W2Ni4Al3Ge3 in I4/mmm by r2SCAN+rVV10 -> average DOS within approximately ±0.4 eV of the Fermi level 0.500 states/eV per atom
orthorhombic In$_2$PtCa in Cmcm, No. 63 by HSE -> average DOS within approximately ±0.4 eV of the Fermi level 0.341 states/eV per atom
rhombohedral Pd$_3$Fe in R$\bar{3}$m, No. 166 by WC -> average DOS within approximately ±0.4 eV of the Fermi level 1.033 states/eV per atom, spin polarization near E$_F$ -51.82 %, maximum spin magnetic moment on a single atom 3.314 Bohr magnetons; vs measured: Pd3Fe (Cu3Au type, Pm-3m): ordered moment = 2.86 μB (for Fe)
trigonal W$_4$Ti$_2$CN$_5$ in P3m1, No. 156 by GGA-PBEsol -> average DOS within approximately ±0.4 eV of the Fermi level 0.425 states/eV per atom
Ni4CuAgAl2 in Cmmm by HISS -> average DOS within approximately ±0.4 eV of the Fermi level 0.241 states/eV per atom, maximum phonon frequency at Γ (simulation cell) 321.7 1/cm, ΔE$_{mix}$ vs. I4/mmm Ni$_2$CuAl and I4/mmm Ni$_2$AgAl 10.48 meV atom⁻¹
monoclinic ScGe in P2$_1$/m, No. 11 by GGA-PBEsol -> average DOS within approximately ±0.4 eV of the Fermi level 0.510 states/eV per atom, maximum phonon frequency at Γ (simulation cell) 269.8 1/cm
Hf3Ta2NbC6 in P-3m1, on the lattice of Ti3Ta2NbC6 by HSE12+SOC -> average DOS within approximately ±0.4 eV of the Fermi level 0.202 states/eV per atom
orthorhombic BiCdEuK$_2$Sb in I2$_1$2$_1$2$_1$, No. 24 by r²SCAN -> average DOS within approximately ±0.4 eV of the Fermi level 1.423 states/eV per atom, spin polarization near E$_F$ 98.11 %, polycrystalline shear modulus in the Voigt-Reuss-Hill approximation 11.34 GPa, E$_{VRH}$ 28.80 GPa, maximum spin magnetic moment on a single atom 6.897 Bohr magnetons, isotropic Poisson ratio (VRH) 0.271
trigonal AlGa$_2$N$_2$As in P3m1, No. 156, 2 GPa by r2SCAN+SOC -> average DOS within approximately ±0.4 eV of the Fermi level 0.099 states/eV per atom
trigonal Mo$_2$Nb$_2$Se$_5$Te$_3$ in P3m1, No. 156 by mTASK -> average DOS within approximately ±0.4 eV of the Fermi level 0.102 states/eV per atom, spin polarization near E$_F$ -53.36 %, maximum spin magnetic moment on a single atom 0.773 Bohr magnetons
orthorhombic Co$_4$W$_2$NbZrTa$_4$ in Amm2, No. 38, +1.5% (001) biaxial strain by HSE -> average DOS within approximately ±0.4 eV of the Fermi level 0.607 states/eV per atom, strain energy 4.377 meV atom⁻¹, avg. in-plane stress (+ = tension) 3.146 GPa
Sc6Sn2SiTe3 in C2/m by revTPSS -> average DOS within approximately ±0.4 eV of the Fermi level 0.318 states/eV per atom
orthorhombic Nb$_3$CON in Imm2, No. 44 by HSE -> average DOS within approximately ±0.4 eV of the Fermi level 0.120 states/eV per atom, ΔE$_{mix}$ vs. Amm2 Nb$_3$CN$_2$ and Amm2 Nb$_3$CO$_2$ -58.04 meV atom⁻¹
orthorhombic GaRhWTi in Imm2, No. 44 by r²SCAN -> average DOS within approximately ±0.4 eV of the Fermi level 1.190 states/eV per atom, maximum phonon frequency at Γ (simulation cell) 233.4 1/cm
trigonal Hg$_4$SiGe$_3$Te$_4$ in P3m1, No. 156, -1.5% (0001) biaxial strain by LDA -> average DOS within approximately ±0.4 eV of the Fermi level 0.248 states/eV per atom, avg. in-plane stress (+ = tension) -0.925 GPa
monoclinic HfYP$_2$ in C2/m, No. 12 by r2SCAN+SOC -> average DOS within approximately ±0.4 eV of the Fermi level 0.333 states/eV per atom
LuScCu4O8 in I-4 by GGA-PBEsol -> average DOS within approximately ±0.4 eV of the Fermi level 0.403 states/eV per atom, spin polarization near E$_F$ 28.20 %, polycrystalline shear modulus in the Voigt-Reuss-Hill approximation 60.20 GPa, E$_{VRH}$ 162.7 GPa, maximum phonon frequency at Γ (simulation cell) 646.8 1/cm, maximum spin magnetic moment on a single atom 0.235 Bohr magnetons
tetragonal RhTa in P4/mmm, No. 123 by r²SCAN -> average DOS within approximately ±0.4 eV of the Fermi level 0.743 states/eV per atom, maximum phonon frequency at Γ (simulation cell) 223.9 1/cm
Ti8CN in Fm-3m by GGA-PBEsol -> average DOS within approximately ±0.4 eV of the Fermi level 1.175 states/eV per atom, polycrystalline shear modulus in the Voigt-Reuss-Hill approximation 80.71 GPa, E$_{VRH}$ 208.0 GPa, maximum phonon frequency at Γ (simulation cell) 629.6 1/cm, ΔE$_{mix}$ vs. Pm$\bar{3}$m Ti$_4$N and Pm$\bar{3}$m Ti$_4$C -4.705 meV atom⁻¹, isotropic Poisson ratio (VRH) 0.289
monoclinic Ga$_2$Au$_2$ScY in C2/m, No. 12 by GGA-PBEsol -> average DOS within approximately ±0.4 eV of the Fermi level 0.513 states/eV per atom
monoclinic In$_5$GaP$_2$Bi$_4$ in C2, No. 5, at the lattice parameters of In$_5$GaAs$_2$Bi$_4$ by r2SCAN+SOC -> average DOS within approximately ±0.4 eV of the Fermi level 0.108 states/eV per atom
monoclinic Fe$_3$Y$_2$LaSi$_6$ in C2/m, No. 12 by HSE -> average DOS within approximately ±0.4 eV of the Fermi level 0.530 states/eV per atom, maximum phonon frequency at Γ (simulation cell) 411.1 1/cm, ΔE$_{mix}$ vs. R$\bar{3}$m LaFeSi$_2$ and R$\bar{3}$m YFeSi$_2$ 12.66 meV atom⁻¹
monoclinic LaCa$_2$N$_2$ in C2/m, No. 12 by HSE -> average DOS within approximately ±0.4 eV of the Fermi level 0.139 states/eV per atom
trigonal Pt$_9$TiHf$_2$ in P$\bar{3}$m1, No. 164 by GGA-PBEsol -> average DOS within approximately ±0.4 eV of the Fermi level 0.454 states/eV per atom, polycrystalline shear modulus in the Voigt-Reuss-Hill approximation 123.4 GPa, E$_{VRH}$ 319.7 GPa, maximum phonon frequency at Γ (simulation cell) 206.8 1/cm, ΔE$_{mix}$ vs. Pm$\bar{3}$m TiPt$_3$ and Pm$\bar{3}$m HfPt$_3$ 7.128 meV atom⁻¹, isotropic Poisson ratio (VRH) 0.296
tetragonal Au$_2$Ti in I4/mmm, No. 139 by r2SCAN+rVV10 -> average DOS within approximately ±0.4 eV of the Fermi level 0.498 states/eV per atom, spin polarization near E$_F$ 42.74 %, maximum spin magnetic moment on a single atom 0.451 Bohr magnetons
LaPtSi3 in Fmm2 by LDA -> average DOS within approximately ±0.4 eV of the Fermi level 0.303 states/eV per atom
tetragonal MnPt in P4/mmm, No. 123, [001] axis strained uniaxially by +1.6% by HSE (remark: doubtful: the run may have ended in a false, metastable or unconverged electronic or spin state) -> average DOS within approximately ±0.4 eV of the Fermi level 0.257 states/eV per atom, maximum phonon frequency at Γ (simulation cell) 226.3 1/cm, maximum spin magnetic moment on a single atom 4.416 Bohr magnetons; vs measured: unstrained MnPt (tetragonal, P4/mmm): ordered moment = 4.3 μB (for Mn, 290 K)
orthorhombic RhIr$_2$Ta$_3$Zr$_6$ in Cmmm, No. 65 by SG4 -> average DOS within approximately ±0.4 eV of the Fermi level 0.894 states/eV per atom
Ti2SnPtSe8 in P2/m by optB86b-vdW -> average DOS within approximately ±0.4 eV of the Fermi level 0.384 states/eV per atom
WSi5C6 in P3m1 by HSE -> average DOS within approximately ±0.4 eV of the Fermi level 0.118 states/eV per atom, polycrystalline shear modulus in the Voigt-Reuss-Hill approximation 170.3 GPa, E$_{VRH}$ 412.6 GPa, single-crystal elastic constant C11 505.0 GPa, single-crystal elastic constant C12 130.0 GPa, single-crystal elastic constant C13 80.07 GPa
1T-TaTe$_2$ in P$\bar{3}$m1, No. 164 by HSE06+D3(BJ) -> average DOS within approximately ±0.4 eV of the Fermi level 0.460 states/eV per atom
tetragonal AlRh$_3$ in P4/mbm, No. 127 by HSE -> average DOS within approximately ±0.4 eV of the Fermi level 0.531 states/eV per atom